DFT results

YGa2 intermetallic [P6/mmm], Ga/Y site exchange, charge: 0 | r2SCAN | energy required to interchange two atoms on nearby lattice sites: 4.63 eV
CaInIrO6 [P-31c], Ca and In on each other's sites, charge: 0 | r2SCAN | energy required to interchange two atoms on nearby lattice sites: 0.29 eV
CaBe2Ge2-type Ir2YSi2, Ir/Si site exchange, charge: 0 | r2SCAN | energy required to interchange two atoms on nearby lattice sites: 1.97 eV
barium silicide BaSi [Cmcm], Ba/Si site exchange, charge: 0 | r2SCAN (remark: ends as another defect, in which an exchanged atom lies far from the site that it was given) | energy required to interchange two atoms on nearby lattice sites: 4.29 eV
strontium tantalum oxide Sr2Ta2O7 [Cmcm], Sr/Ta site exchange, charge: 0 | r2SCAN | energy required to interchange two atoms on nearby lattice sites: 3.95 eV
Mg3NiO4 [Pm-3m], Mg and Ni on each other's sites, charge: 0 | r2SCAN+U | energy required to interchange two atoms on nearby lattice sites: 0.14 eV
GaSiO3 [P-31m], Ga/Si site exchange, charge: 0 | r2SCAN | energy required to interchange two atoms on nearby lattice sites: 2.28 eV
strontium vanadium oxide SrV4O10 [P-1], Sr/V site exchange, charge: 0 | r2SCAN+U (remark: ends as another defect, in which an exchanged atom lies far from the site that it was given) | energy required to interchange two atoms on nearby lattice sites: 2.55 eV